| Formula | System | Theory | Remark | Internuclear distance of the carbon-hydrogen bond [Å] | Interatomic distance of the C-F bond (substrate to adsorbate) [Å] |
|---|---|---|---|---|---|
| SiO2 (amorphous, Si-CH3 coverage 4.1 nm⁻²) | surface C atom (bonded to 3 H, and to F of the adsorbate; 2.0 Å below the adsorbate-free surface's top heavy atom) beside reacted ClF3 (split into ClF (with no bond to the surface), CH3F (with CH3 from the slab, with no bond to the surface) and F (on Si)), at a coverage of 0.69/nm² | r2SCAN+rVV10 | one small patch, and a learned potential made the glass; other products may be lower | 1.09 | 1.39 |